Calculated properties

YPtAl3 in #11 was studied in DFT-r2SCAN, where its width of the energy range where the principal components of Re ε differ in sign equals 0.00 eV and its average interband ε₂ between 800 and 2500 nm equals 30.
MgRhZn6 in #191 was studied in DFT-r2SCAN, where its width of the energy range where the principal components of Re ε differ in sign equals 0.00 eV and its average interband ε₂ between 800 and 2500 nm equals 38.
Within DFT-r2SCAN, Sr2Pt4ZnAs3 in #115 is found to have a width of the energy range where the principal components of Re ε differ in sign of 0.00 eV and an average interband ε₂ between 800 and 2500 nm of 20.
Within DFT-r2SCAN, BaAu3Ga in #129 is found to have a width of the energy range where the principal components of Re ε differ in sign of 0.00 eV and an average interband ε₂ between 800 and 2500 nm of 33.
Within DFT-r2SCAN, IrPd4Al5 in #123 is found to have a width of the energy range where the principal components of Re ε differ in sign of 0.00 eV and an average interband ε₂ between 800 and 2500 nm of 21.
Within DFT-r2SCAN, HoAu in #63 is found to have a width of the energy range where the principal components of Re ε differ in sign of 0.00 eV and an average interband ε₂ between 800 and 2500 nm of 43.
Within DFT-r2SCAN, La2Mg2Zn15 in #166 is found to have a width of the energy range where the principal components of Re ε differ in sign of 0.00 eV and an average interband ε₂ between 800 and 2500 nm of 54.
NaPtPb2 in #63 was studied in DFT-r2SCAN, where its width of the energy range where the principal components of Re ε differ in sign equals 0.00 eV and its average interband ε₂ between 800 and 2500 nm equals 37.
SrFeAl9 in #194 was studied in DFT-r2SCAN, where its width of the energy range where the principal components of Re ε differ in sign equals 0.00 eV and its average interband ε₂ between 800 and 2500 nm equals 42.
SrMg6Sn2 in #123 was studied in DFT-r2SCAN, where its width of the energy range where the principal components of Re ε differ in sign equals 0.00 eV and its average interband ε₂ between 800 and 2500 nm equals 33.
Within DFT-r2SCAN, Sc3Pd4Cu in #166 is found to have a width of the energy range where the principal components of Re ε differ in sign of 0.00 eV and an average interband ε₂ between 800 and 2500 nm of 24.
Within DFT-r2SCAN, La3MgGa2 in #164 is found to have a width of the energy range where the principal components of Re ε differ in sign of 0.00 eV and an average interband ε₂ between 800 and 2500 nm of 36.
BaSrRuO4 in #107 was studied in DFT-r2SCAN, where its width of the energy range where the principal components of Re ε differ in sign equals 0.89 eV and its average interband ε₂ between 800 and 2500 nm equals 0.10.
Ca2Rh2Zn in #15 was studied in DFT-r2SCAN, where its width of the energy range where the principal components of Re ε differ in sign equals 0.00 eV and its average interband ε₂ between 800 and 2500 nm equals 28.
Within DFT-r2SCAN, Ni2PtGa in #123 is found to have a width of the energy range where the principal components of Re ε differ in sign of 0.00 eV and an average interband ε₂ between 800 and 2500 nm of 49.
Y3Rh2AuZn3 in #189 was studied in DFT-r2SCAN, where its width of the energy range where the principal components of Re ε differ in sign equals 0.00 eV and its average interband ε₂ between 800 and 2500 nm equals 49.